Calculated properties

Compound	Symmetry	Method	Refractive index in the long-wavelength limit	Optical permittivity ε_opt	Refractive index n (λ = 589 nm)	Optical birefringence (λ → ∞)	Birefringence value (Δn) at λ = 589 nm	Direct-transition absorption onset at α = 1 × 10⁴ cm⁻¹ [eV]
Ca₂AgRh₃O₈	R3m	r2SCAN shifted to the HSE06 gap	3.38	11.4	2.25	1.257	0.929	0.85
Rb5SiAs3	Pnma	r2SCAN+rVV10 shifted to the HSE06 gap	2.45	6.03	2.97	0.481	1.121	1.54